With r2SCAN, we obtain for Ga4 Ir3 La2 Ni1 (P-4m2) an average QTAIM atomic volume of La of 20.7 Å^3, an average QTAIM atomic volume of Ni of 15.1 Å^3, an average QTAIM atomic volume of Ir of 24.4 Å^3 and an average QTAIM atomic volume of Ga of 14.1 Å^3.